Simulation summary

SevenNet-l3i5+D3(BJ) (machine-learned potential) run on HfZrO4 in Cmmm (remark: without LO-TO splitting) finished: maximum zone-center phonon frequency (no LO-TO splitting) = 775 1/cm
r²SCANh run on La2 Ni1 O6 Sn1 in P21/c, +1.5% biaxial strain in (001), no Poisson relaxation finished: largest atomic spin magnetic moment = 1.717 μ_B